Simulation summary

Q: What does HSE06 give for the neutral point defect v_O (3-fold site) in rhombohedral CeC3O6H3 (No. 160) (supercell size: 26 atoms, reference: pure elements) (remark: doubtful: it includes the strain energy of another functional's geometry)?
A: The formation energy is 5.42 eV.

Q: What does SevenNet-0 (machine-learned potential) give for the neutral point defect Sb_i in tetragonal NpSbSe (No. 129) (supercell size: 24 atoms, reference: pure elements)?
A: The formation energy is 2.96 eV.

Q: What does r2SCAN+D3(BJ) give for the neutral point defect v_Cd (next to 1 S and 3 Te) in monoclinic CdZn3STe3 (No. 6) (supercell size: 32 atoms, reference: pure elements)?
A: The formation energy is 2.59 eV.

Task: estimate the MACE-MPA-0 (machine-learned potential) result for the neutral point defect v_Se (site 2 of 2) in triclinic Pb8S4Se3Te (No. 2) (supercell size: 32 atoms, reference: pure elements).
Answer: formation energy 1.95 eV

Task: estimate the r2SCAN+SOC result for the neutral point defect Cs_i in tetragonal Cs2Cd2AsBi (No. 99) (supercell size: 24 atoms, reference: pure elements) (remark: doubtful: it includes the strain energy of another functional's geometry).
Answer: formation energy 1.91 eV

Task: estimate the r2SCAN result for the neutral point defect v_S (3-fold site) in tetragonal Ti4PdS8 (No. 119) (supercell size: 26 atoms, reference: pure elements).
Answer: formation energy 2.26 eV

Q: What does rVV10 give for the neutral point defect Va_Al in monoclinic VAl2Cl8 (No. 15) (supercell size: 44 atoms, reference: pure elements)?
A: The formation energy is 3.26 eV.

Task: estimate the r2SCAN+D4 result for the neutral point defect C_i in EuGe2-type BaSi2 (27-atom cell, Si-rich growth conditions) (remark: doubtful: it includes the strain energy of another functional's geometry).
Answer: formation energy 2.26 eV

Q: What does r2SCAN+D3(BJ)-ATM give for a neutral N vacancy (site 2 of 3) in Ti8C3N4 (C2/m) (30-atom cell, from the pure elements)?
A: The formation energy is 5.27 eV.

Task: estimate the SevenNet-l3i5 (machine-learned potential) result for the neutral point defect H_i in tetragonal Sr2Rh4CuSb3 (No. 115) (supercell size: 30 atoms, reference: pure elements).
Answer: formation energy -0.40 eV

Q: What does PET-OMAD-S (machine-learned potential) give for the neutral point defect v_P (site 1 of 6) in orthorhombic InGa4AlP6 (No. 25) (supercell size: 24 atoms, reference: pure elements)?
A: The formation energy is 2.84 eV.

Task: estimate the HSE06 result for the neutral point defect v_Te (next to 5 Pb and 1 Sn) in orthorhombic Pb3SnTe4 (No. 65) (supercell size: 32 atoms, reference: pure elements) (remark: doubtful: it includes the strain energy of another functional's geometry).
Answer: formation energy 2.32 eV